Calculated properties

| Formula | Symmetry | Method | Remark | Theoretical energy gap [eV] |
|---|---|---|---|---|
| IIrNd | R-3m | rev-vdW-DF2 | 4f levels left out | 0.00 |
| KNa3Al4Te6 | C2/m | HSE06 | - | 2.37 |